DFT results

1. Ba2NpCl8 [C2/m]: r²SCAN+rVV10 Np–Cl nearest-neighbor distance 2.66 angstrom, Ba–Cl nearest-neighbor distance 3.11 angstrom
2. BaFe2(P2O7)2 [C2/c]: r²SCAN+U effective density of states for holes at T = 300 K 2.1e+20 cm⁻³, energy separation to the next valence band of the same spin 0.00 eV, energy separation between the spin-up and spin-down valence-band maxima 0.13 eV
3. C8H4ClNO2 [Pna21]: r²SCAN+rVV10 calculated E_gap 1.83 eV
4. La2Pt4Al3Ge [P-4m2]: r²SCAN magnitude of e²qQ/h at the Ge site 18.3 MHz, max. NQR freq. (Ge) 3.05 MHz
5. Ba3Lu2UO9 [P-3m1]: HSE calculated E_gap 3.49 eV
6. MgPtSbO6 [P-31c]: r²SCAN D(EF) with spin-orbit interaction 0.49 per eV per atom
7. FeCo2 [C2/m]: r²SCAN B0 200 GPa
8. Zr2Ni9Sb [P4/mmm], 121Sb Mössbauer spectrum: r²SCAN Sb IS vs. InSb 3.14 mm/s, e²qQ for Sb -1.59 mm/s, electric field gradient Vzz at Sb 3.62 ×10²¹ V/m², ηQ(Sb) 0.00
9. YAuZn4 [P-6m2]: r²SCAN Y 4d orbital occupancy per atom 2.7, occupied Y 4d band center relative to the Fermi level -2.31 eV, Au 5d orbital occupancy per atom 9.7, occupied Au 5d band center relative to the Fermi level -5.43 eV, Zn 3d orbital occupancy per atom 10, occupied Zn 3d band center relative to the Fermi level -7.71 eV
10. Cr2MnGa [Imm2]: r²SCAN 3d-projected local density of states at the Fermi level per eV per chromium atom 0.54, 3d-projected local density of states at the Fermi level per eV per manganese atom 0.33, 4s-projected local density of states at the Fermi level per eV per gallium atom 0.050, 4p-projected local density of states at the Fermi level per eV per gallium atom 0.24
11. NaPd(SO4)2 [C2/m]: r²SCAN Pd 4d orbital occupancy per atom 8.2, occupied Pd 4d band center relative to the valence band maximum -2.90 eV, S 3p orbital occupancy per atom 1.2, occupied S 3p band center relative to the valence band maximum -6.81 eV, O 2p orbital occupancy per atom 4.8, occupied O 2p band center relative to the valence band maximum -3.71 eV
12. Mg8Pt2In [C2/m]: r²SCAN absorption cross section per unit volume of a small sphere in water from 400 to 700 nm 16 μm²/μm³, absorption cross section per unit volume of a small sphere in water from 700 to 1350 nm 3.4 μm²/μm³